Simulation summary

In2AlAs3 (C2221)
functional: PBEsol
V/N: 26.2 A^3/atom

Al6N5As (P31m)
functional: MACE-MPA-0 (machine-learned potential)
V/N: 12.2 A^3/atom

Ag2Rh2Pt5 (Imm2)
functional: LDA
V/N: 14.7 A^3/atom

MoOCl4 (I4)
functional: rev-vdW-DF2
V/N: 22.9 A^3/atom